DFT results

PBEsol run on LaPdMnGe2 (space group I-4m2), spins parallel finished: net magnetic moment = 0.73 μB per atom
PBEsol run on Mn₂SiV (space group P4/mmm), +1.5% biaxial strain parallel to (001) finished: density of states within about 0.2 eV of the Fermi level = 0.796 states/eV per atom, mean Fermi velocity = 2.407 10⁵ m/s, spin polarisation near the Fermi level = -55.11 %, largest spin moment on one atom = 0.567 μB, magnetocrystalline anisotropy (positive for an easy axis) = 0.000 meV/atom, magnetocrystalline anisotropy per volume (positive for an easy axis) = 0.003 MJ/m³
HSE06 run on Ag₂GeNiSe₄ (space group Pmn2₁) (remark: doubtful: it relaxed to a cell whose proportions differ from the given one's by over 8%) finished: calculated band gap = 0.27 eV
LAK run on Ca₂MgNi₄Sn₃ (space group P4̄m2) finished: density of states within about 0.2 eV of the Fermi level = 0.618 states/eV per atom
LDA run on Ca₂Sb₂Sr₂Te (space group I4/mmm) finished: volume = 36.1 Å³ per atom
PBEsol run on In₂MgTe₄ (space group Ama2) finished: shear modulus (Hill average) = 12.72 GPa, Young's modulus (Hill average) = 32.49 GPa, Poisson's ratio (Hill average) = 0.277, longitudinal speed of sound in a polycrystal = 2.805 km/s, transverse speed of sound in a polycrystal = 1.558 km/s
MGGAC run on Sn2As2Se (space group R-3m) finished: calculated band gap = 0.00 eV
PET-OMAD-S (machine-learned potential) run on RhV (space group Pmma) finished: lowest optical phonon at the zone centre (negative if imaginary) = -64.17 cm⁻¹
PBEsol run on Ir₃Mn₂Mo (space group C2/m) (remark: not the ground state) finished: bulk modulus = 240 GPa
r2SCAN run on SnV (space group P2₁3), keeping the VGe lattice finished: density of states within about 0.2 eV of the Fermi level = 0.485 states/eV per atom, shear modulus (Hill average) = 79.19 GPa, Young's modulus (Hill average) = 219.5 GPa, elastic constant C11 = 441.2 GPa, elastic constant C12 = 261.6 GPa, elastic constant C44 = 72.82 GPa
r2SCAN run on Co₃MoSi₅ (space group P3m1) finished: elastic constant C33 = 341.2 GPa, elastic constant C44 = 92.44 GPa, Poisson's ratio (Hill average) = 0.297, longitudinal speed of sound in a polycrystal = 7.511 km/s, transverse speed of sound in a polycrystal = 4.039 km/s, elastic Debye temperature = 570.1 K
SevenNet-l3i5 (machine-learned potential) run on IrNi₁₁ (space group P6̄2m) finished: lowest optical phonon at the zone centre (negative if imaginary) = 87.48 cm⁻¹